DFT results

Compound; Symmetry; Theory; Highest magnetic moment on any atom [μ_B]; Saturation magnetization [T]; abs((N_↑ − N_↓)/(N_↑ + N_↓)) at EF [%]; Ferromagnetic stabilization energy relative to the lowest competing magnetic order [meV per magnetic atom]
CFeSc; P42/mmc; r²SCAN; 2.01; 0.00; 0.00; -103